First-principles data

| Compound | Symmetry | System | Theory | Remark | Result |
|---|---|---|---|---|---|
| Cu(CO)(BF4) | R3m, rhombohedral | - | r²SCAN | - | bulk modulus B 8 GPa |
| Li2Mo6N9H | P3m1, trigonal | - | r²SCAN | - | total magnetic moment per atom 0.00 Bohr magnetons per atom |
| LuHfPt2SnBi | P-4m2, tetragonal | - | HSE | - | computed VBM–CBM gap 0.73 eV |
| Rb2SnTe4 | P21/c, monoclinic | - | Boltzmann equation in r²SCAN+rVV10 | - | r2SCAN BTE mode-averaged phonon linewidth normalized by frequency at room temperature 22.70 % |
| Cu6HfTaTe7I | R3m | temperature: 300 | r²SCAN+rVV10 | - | phonon thermal conductivity κ_ph in the direction where it is highest, from the Boltzmann equation with r2SCAN at room temperature 1.86 W/(m·K); direction-averaged phonon thermal conductivity of the isotopically pure crystal at room temperature from the Boltzmann transport equation with r2SCAN 1.53 W/(m·K); 4-phonon to total scattering rate ratio for heat-carrying modes (phonon BTE, r2SCAN, 300 K) 12.2 %; phonon mean-free-path at a normalised accumulated thermal conductivity of 0.5 at room temperature (Peierls–Boltzmann equation, r²SCAN) 44.7 nm; κ_L along a at room temperature (BTE, r2SCAN) 1.36 W/(m·K); κ_ph(300 K) parallel to b from the Peierls–Boltzmann equation at the r²SCAN level 1.36 W/(m·K) |
| Hg2PoSe(120) | Pmmn, orthorhombic | - | r²SCAN+rVV10 | perhaps lowered by a distortion | surface energy γ 0.06 J m-2 |
| SbAsTe3 | C2/m | (40-1) surface | r²SCAN+rVV10 | - | surface energy γ 0.30 J m-2 |
| SrCN2 | Pnnm, orthorhombic | - | r²SCANh | - | clamped-ion dielectric permittivity ε(∞) 2.95; frequency of the lowest Γ-point optical mode 39 1/cm; frequency of the highest optical mode at the Γ point (LO–TO splitting included) 2196 1/cm |